| crystal | system | method | remark | result |
|---|---|---|---|---|
| α-cristobalite SiO₂(101) surface with 4.9 single silanol groups per nm² | those unreacted O-H bonds that were held in place (5 per cell) around the step O-SiH2I* + H2O → O-SiH2(OH)* + HI (earlier: SiH2I2 binds at O-H and loses I as HI), 1.6 nm² cell | finite-field PBEsol | not checked against measurements; each bond is taken as a local mode | total IR intensity of their stretching modes before the reaction step (electric field normal to the surface) 36 km/mol |
| otherwise hydrogen-terminated Si(110) surface | those unreacted Si-H bonds that were held in place (7 per cell) around the step SiHCl3(g) → SiHCl2* + Cl* (at two bonded surface atoms (bare Si and bare Si)), 1.3 nm² cell | finite-field PBEsol | not checked against measurements; the product may have lower forms; each bond is taken as a local mode | total stretching-mode intensity I_IR after the reaction step (surface-normal field) 31 km/mol |
| Si0.5Ge0.5(100), with OH on each dimer's Si and H on its Ge, on alternate sides of the row | those unreacted O-H bonds that were held in place (1 per cell) around the step O-H* + MoO2Cl2 → O-MoO2Cl* + HCl, 1.2 nm² cell | finite-field PBEsol | not checked against measurements; one random arrangement of the alloy; the product may have lower forms; each bond is taken as a local mode | total stretching-mode intensity I_IR after the reaction step (surface-normal field) 15 km/mol |
| β-Si₃N₄(101̄0) surface terminated with 4.5 NH₂ and 4.5 NH per nm² | those unreacted N-H bonds that were held in place (14 per cell) around the step N-H* + SiMe3(NMe2) → N-SiMe3* + HNMe2, 1.3 nm² cell | finite-field PBEsol | not checked against measurements; the product may have lower forms; each bond is taken as a local mode | total stretching-mode intensity I_IR after the reaction step (surface-normal field) 32 km/mol |